## wurtzite BeO, substitutional F on the O site paired with substitutional F on the O site, charge -2, atom: F with 2 Be at 1.52 to 1.68 Å, part of the defect
PBEsol ΔSCF on r²SCAN geometries results
remark: such values missed their lab check, which had only other elements
F 1s core-level binding energy shift relative to substitutional F on the O site in charge state +1: -4.36 eV

## gaseous TaC9H27N4Si, the monomer of Ta2(C3H9NSi)2(NMe2)6 (C3H9NSi has SMILES C[Si](C)(C)[N-2]), from the crystal with space group P-1, 6 formula units per primitive cell
rev-vdW-DF2 results
μ: 2.66 D

## interstitial In near the a-HfO$_{2}$/a-InGaZn$_{4}$O$_{7}$ interface, 2.7 Å into the amorphous HfO2 from interface 1, bonded to 5 O at charge +3, bonded to 2 Hf + 3 O at charge +1
HISS results
remark: one site in one model; shallow levels aren't counted
q for E$_{VBM}$ ≤ E$_{F}$ ≤ E$_{CBM}$ in a-InGaZn$_{4}$O$_{7}$: 3 e

## Mg at the Σ27 (115)[1$\bar{1}$0] symmetric tilt grain boundary of fcc Cu, substituting for Cu, 3.01 solute atoms per nm²
LAK + Landauer transport results
remark: the same calculation in r2SCAN missed its lab check on pure metals' clean boundaries; may depend on the cell's size; may not be converged
increase in resistance-area product over the clean boundary: 0.028 fΩ m²
specific resistance (resistance × area): 0.152 fΩ m²
average reflection probability R: 14.6 %
G/A (Landauer): 0.9622 ×10¹⁵ S/m²

## GaSb (F-43m) with Ge on 6.25% of the Sb sites (1.1×10²¹ cm⁻³), periodic array of neutral dopants, at the undoped r2SCAN+rVV10 lattice, no spin-orbit coupling
TASK on r²SCAN geometries results
remark: not checked against measurements
VBM position above E$_{F}$: 0.408 eV
distance of the Fermi level below the bottom of the conduction band: 1.238 eV

## low quartz (SiO$_{2}$), Si vacancy paired with substitutional Sn on the Si site, net spin 0 μB at charge 0 and 1 μB at charge -1
HISS results
remark: a lower electronic state was found; the same atoms are lower as another defect; one vibration describes it poorly; such values missed their lab check
electron–phonon coupling strength (Huang–Rhys factor) in charge state 0, from the geometry of charge state -1: 46
effective phonon energy ħΩ in charge state 0, along the 0/-1 configuration coordinate: 90 meV
electron–phonon coupling strength (Huang–Rhys factor) in charge state -1, from the geometry of charge state 0: 110
effective phonon energy ħΩ in charge state -1, along the 0/-1 configuration coordinate: 30 meV

## zinc-blende ZnSe (F-43m), Au on Zn's site, net spin 1 μB at charge 0 and 0 μB at charge -1
DD-r²SCAN results
remark: such barriers missed their lab check, and real ones can be far lower
hole capture barrier from Marcus theory (initial charge state -1): 0.47 eV

## wurtzite AlN co-doped with Be (4.17% of cation sites) and Zr (4.17% of cation sites), stress-free, one quasi-random Al44Be2Zr2N48 cell, lowest unconstrained path found for polarization reversal in 48 formula units
HSE06 on r²SCAN+rVV10 geometries results
calculated E$_{gap}$ (at the transition state): 4.5 eV

## clean Ir(111), band of the C-H stretch of CH bonded to two C, Ir and Pt (2 modes per cell) at the reacting site after the step Pt(MeCp)Me3 → C9H15Pt* + H* (Pt(MeCp)Me3 dissociates at a C-H bond of the ring's methyl), 1.0 nm² cell
r²SCAN+rVV10 results
remark: the product may have lower forms
mean length of the bonds involved in the stretch: 1.086 Å
longitudinal Cartesian force constant between the bonded atoms: 32.4 eV/Å²

## α-Al$_{2}$O$_{3}$ (0001) (hydroxylated, bridging OH: 15.3 nm⁻²), C atom (in C4H13AlN; bonded to 3 H and N; one of 2 alike) of the adsorbed product of the step O-H* + AlH3(NEtMe2) → O-AlH2(NEtMe2)* + H2, coverage 0.73 per nm²
r²SCAN ΔSCF on r²SCAN+rVV10 geometries results
remark: not checked against measurements; the product may have lower forms
core-level C 1s binding-energy shift (relative to C bonded to 3 H and N in gaseous AlH3(NEtMe2)): -1.81 eV
initial-state part of the C 1s shift (relative to C bonded to 3 H and N in gaseous AlH3(NEtMe2)): -0.94 eV
final-state (screening) part of the C 1s shift (relative to C bonded to 3 H and N in gaseous AlH3(NEtMe2)): -0.87 eV

## aqueous species Mn(SO$_{4}$)$_{2}$(H$_{2}$O)$_{4}$²⁻, octahedral, sextet, ligand bound by 2 sulfuryl O; ligand, in any protonation state: sulfate
ωB97M-V/SMD//B3LYP-D4 with no outer waters results
Wiberg bond order between Mn and the ligand's sulfuryl O: 0.19
Wiberg bond index for Mn–O(aqua): 0.14

## Ge vacancy near the interface of pseudomorphic Si$_{0.5}$Ge$_{0.5}$ on Si(001), 7.7 Å into the Si0.5Ge0.5 from interface 1, at a site bonded to 3 Ge + 1 Si
TASK results
remark: one site in one model; a nearby site is lower; a lower state of another sort isn't counted; the defect moves or rebonds away from this site; the same calculation in HSE06 missed its lab check
spacing of the (q/q−1) and (q+1/q) charge transition levels, U_eff = ε(q/q−1) − ε(q+1/q), at q = -1: 0.11 eV

## rock-salt CaO with 1 Be for Ca in 16 formula units, stress-free, space group R3m, pseudocubic axes a ≤ b ≤ c, single domain at 0 K and fixed strain
PBEsol results
remark: not checked against measurements
relative permittivity ε$_{r}$ in the c direction from the D–E chord between ±1 MV/cm: 14.6
P$_{ind}$ along c (E = 1 MV/cm): 1.20 μC cm⁻²
stored energy density at 1 MV/cm along the c axis: 0.60 J/cm³

## TaN (Fm$\bar{3}$m), cleavage on the (110) plane, a cut that shares one atomic plane's atoms between the two sides, with N outermost on one side and Ta on the other
PBEsol on rescaled r²SCAN geometries results
remark: not checked against measurements; may be of another magnetic state; in r2SCAN the structure is unstable, or nearly so, even before it's strained; may depend on the slab's thickness; the clean faces are a reconstruction, which may need heat to form; the slab may have begun to change phase, so it may depend on the thickness; the slab has begun to turn into another phase
relaxed W$_{sep}$ (1×1 cell, total for the two surfaces): 3.80 J m⁻²

## planar-constrained hexagonal h-GaN with 16.7% of the cations replaced by Zn and 16.7% by Si, clamped to the wurtzite phase's (0001) plane at -2% biaxial strain, one quasi-random Ga32Zn8Si8N48 cell
HSE06 on r²SCAN+rVV10 geometries results
remark: this method missed its lab check
calculated E$_{gap}$ (counting any defect levels): 2.6 eV

## gas-phase proton-transfer reaction WH$_{2}$Br$_{3}$ + H$_{2}$ → WH$_{3}$Br$_{2}$ + HBr
PBE0-D3(BJ)//ωB97X-D3(BJ) results
remark: the same calculation in ωB97M-V missed its lab check on transition metals' reaction enthalpies; strong spin-orbit coupling is left out
reaction enthalpy ΔH$_{r}$ (298 K): 106.5 kJ mol⁻¹

## monoclinic HfO$_{2}$ (P2$_{1}$/c), substitutional Sr on the Hf site, charge -1, spin 1/2, about C1 symmetry, nucleus: Hf with 7 O at 2.03 to 2.28 Å, 3.89 Å from the atom with the most spin
r²SCAN on HSE06 geometries results
remark: this charge is never the stable one; the isotropic part lacks core polarization
isotropic hyperfine coupling constant of ¹⁷⁷Hf: 4.83 MHz
¹⁷⁷Hf anisotropic hyperfine parameter b (A∥ = a + 2b): 3.43 MHz

## N diffusion from a deeper to a shallower site at Co/Si-terminated CoSi(100), the most weakly bound atom of an adsorbed layer of 10.3 N atoms/nm² (8 per cell), with the others left on the surface, from its most stable site up to 2.15 Å deep to that on the surface
BEEF-vdW on rescaled rev-vdW-DF2 geometries results
remark: not checked against measurements; metastable, as a structure with a displaced host atom lies lower; a whole plane shifted sideways, so it may depend on the slab's size; the saddle leads to a state with a displaced host atom; not the effective barrier, as the route passes a lower minimum that would trap the atom
energy of the saddle point relative to the starting site, without zero-point energy: 0.44 eV

## reaction MoH2Cp2* → MoHCp2* + H* on Mo(321)
harmonic transition-state theory on rev-vdW-DF2 results
remark: this method missed its lab check on barriers; an adsorbate's ring lies on the surface, and has nearly left its metal; the barrier may be too low, as DFT didn't follow the whole path; it probably has a faster way to split
lg(k$_{fwd}$/s⁻¹) at 200 °C: 12.9
lg(k$_{fwd}$/s⁻¹) at 300 °C: 12.9
lg(k$_{fwd}$/s⁻¹) at 400 °C: 12.9
log10 k$_{b}$ (s⁻¹ per site, unit coverages) at 300 °C: 2.7

## amorphous Ga-Zn-O with Ga:Zn = 1:2, O atom (neighbours Ga at 1.84 Å (which has 4 O), Zn at 1.92 Å (4 O), Zn at 2.15 Å (4 O), Zn at 2.32 Å (4 O); 2.53 Å from the defect) at an O vacancy holding one H (charge +1; as H on metal; the missing O was bonded to 4 Zn; nearest metals Zn at 1.7 Å, Zn at 2.0 Å, Zn at 2.2 Å, Zn at 2.7 Å and Zn at 3.2 Å)
LAK on r²SCAN geometries results
remark: such values missed their lab check; a learned potential made the glass; the sign means little, as η is near 1
¹⁷O NMR quadrupolar coupling parameter C_Q: 2.63 MHz
quadrupole asymmetry parameter η: 0.99

## SiH$_{2}$Cl$_{2}$/Si-terminated Mo$_{3}$Si(110) with an Cl precoverage of 8.9 nm⁻², 1.35 nm² cell
r²SCAN+rVV10//rev-vdW-DF2 results
remark: a rough estimate, and no saddle; the path's top lies elsewhere
molecular penetration barrier of the covering layer, gas-phase reference: 1.69 eV

## the gas-phase protolysis SiH(N(CH3)2)3 + CH3OH → Si(N(CH3)2)3(OCH3) + H2
ωB97M-V//ωB97X-D3(BJ) results
quantum tunnelling correction factor at 100 °C from the Eckart model for the highest transition state: 1.7
quantum tunnelling correction factor at 200 °C from the Eckart model for the highest transition state: 1.4
quantum tunnelling correction factor at 300 °C from the Eckart model for the highest transition state: 1.3
quantum tunnelling correction factor at 400 °C from the Eckart model for the highest transition state: 1.2

## rearranged form of amorphous InGaZnO4 with OH, then modified (added HCl: 3.4 per nm²), recoil ejection of ZnCl from the surface, kick along the outward normal to the group ZnCl as a whole, which has 2 Zn-O bonds to the surface and whose Zn lies 1.08 Å below the highest atom, 1.16 nm² cell at 0 K
RPBE on r²SCAN geometries results
remark: not checked against measurements; a learned potential made the glass
frozen-fragment dissociation energy for loss of neutral ZnCl: 4.82 eV

## bare (111) slab of bixbyite-phase Y$_{2}$O$_{3}$, reacted MeOH (split into CH3O (on Y) and H (on O)), coverage 0.52 per nm²
r²SCAN on r²SCAN+rVV10 geometries results
remark: other products may be lower
ΔE$_{vac}$ (adsorbate-covered minus adsorbate-free surface): -0.23 eV